Task: estimate the VASP (PBEsol with hybrid band edges) result for WS₂:Nb ([Nb] = 10^15.6 cm⁻³, growth temperature 900 °C, anion share 0) (remark: an upper limit).
Answer: log₁₀ of the concentration of compensating charges in cm⁻³ 12